Calculated properties

1. tetragonal MgHgCd2Te4 [I-42m]: r2SCANh ΔH_f -0.6 eV atom⁻¹
2. double perovskite Ca2ScTaO6: r2SCAN ΔH_f -3.5 eV atom⁻¹
3. calcite-type vanadium(III) borate: r2SCAN+U+rVV10 ΔH_f -2.6 eV atom⁻¹
4. orthorhombic InTa2S4 [Imm2]: r2SCAN+rVV10 ΔH_f -1.1 eV atom⁻¹
5. orthorhombic CdIn4As4Se [Pmn21]: r2SCAN ΔH_f -0.5 eV atom⁻¹
6. orthorhombic ZnAlON [Pmc21]: HSE06+D3 ΔH_f -1.6 eV atom⁻¹
7. orthorhombic ZrCuSi [Pnma]: r2SCAN ΔH_f -0.7 eV atom⁻¹
8. triclinic MoBrCl3 [P-1]: r2SCAN+U+rVV10 ΔH_f -0.9 eV atom⁻¹
9. Ti15RuS32 [R-3m]: r2SCAN ΔH_f -1.4 eV atom⁻¹
10. hexagonal hafnium mononitride (HfN) [P63/mmc]: r2SCAN ΔH_f -2.0 eV atom⁻¹; vs observed: HfN (Fm-3m): formation enthalpy -1.914 eV/atom (298 K)
11. orthorhombic Ca4RhZn3 [Pmm2]: r2SCAN ΔH_f -0.3 eV atom⁻¹
12. orthorhombic CdInBr3 [Pnma]: r2SCAN ΔH_f -0.9 eV atom⁻¹
13. rhombohedral TbBiTe3 [R3m]: r2SCAN+D4 ΔH_f -1.0 eV atom⁻¹
14. monoclinic K2HfI6 [C2/m]: r2SCAN+rVV10 ΔH_f -1.3 eV atom⁻¹
15. moncheite (platinum ditelluride): optB86b-vdW ΔH_f -0.4 eV atom⁻¹; vs observed: formation enthalpy -14 kcal/mol (298 K)
16. orthorhombic TiFe14Ge [Cmmm]: r2SCAN ΔH_f -0.1 eV atom⁻¹